m-HfO₂, F substituting for O next to F substituting for O, in its lowest form at each charge by HSE06 hybrid DFT (remark: the supercell may bias an open shell's anisotropy; not checked against measurements) => ΔEf (q = -1, EF = E_VBM) at a hydrostatic volume change ΔV/V0 = -1.5% -16 meV, ΔEf (q = -1, EF = E_VBM) at a hydrostatic volume change ΔV/V0 = +1.5% 29 meV, ΔE_form (-2% biaxial strain, (001) plane, q = -1, EF at VBM) 12 meV, ΔE_form (+2% biaxial strain, (001) plane, q = -1, EF at VBM) 12 meV, ΔE^f (q = -1, EF = Ev, σ ∥ [100], ε = -1%) -35 meV, ΔE^f (q = -1, EF = Ev, σ ∥ [100], ε = +1%) 37 meV